GeVMoO₆ (Pc, no. 7); r2SCAN+U; net magnetization 0.00 μ_B/atom
Ir₃PdSn₄ (P2/m, no. 10); r2SCAN; ε_2 at 0.5 eV excluding the intraband (Drude) term 45; ε_2 at 0.75 eV excluding the intraband (Drude) term 21; ε_2 at 1 eV excluding the intraband (Drude) term 15; ε_2 at 1.25 eV excluding the intraband (Drude) term 18; ε_2 at 1.5 eV excluding the intraband (Drude) term 22; ε_2 at 2 eV excluding the intraband (Drude) term 16
FeCo (C2/m, no. 12); r2SCAN; net magnetization 2.34 μ_B/atom; vs experiment: FeCo (ordered CsCl type, Pm-3m): saturation moment per atom 2.5 μB (298 K, atomically ordered, approximate value)
Sr₂Ag₃AuZn₄ (P4̄m2, no. 115); r2SCAN; ρλ product along the least favorable axis 22.3 ×10⁻¹⁶ Ω m²
Ti₄NiN₂ (Cmcm, no. 63); r2SCAN; ε_2 at 0.5 eV excluding the intraband (Drude) term 65; ε_2 at 0.75 eV excluding the intraband (Drude) term 43; ε_2 at 1 eV excluding the intraband (Drude) term 30; ε_2 at 1.25 eV excluding the intraband (Drude) term 24; ε_2 at 1.5 eV excluding the intraband (Drude) term 23; ε_2 at 2 eV excluding the intraband (Drude) term 19
NiInS₂ (Cc, no. 9); r2SCAN; mean Bader charge on nickel atoms 0.56 e; mean Bader charge on indium atoms 1.24 e; mean Bader charge on sulfur atoms -0.90 e
Ag₄Au₅Ga (P1̄, no. 2); r2SCAN; formation energy per atom -0.07 eV/atom
Ba₃Rh₄Ge₄ (I4̄3m, no. 217); r2SCAN; unscreened intraband plasma energy 2.28 eV; lowest plasmon energy ħω_pl 12.12 eV; α_s (opaque sample) 48 %; T_lum (film thickness 10 nm) 32 %; average interband dielectric loss factor ε″ over the 800–2500 nm band 33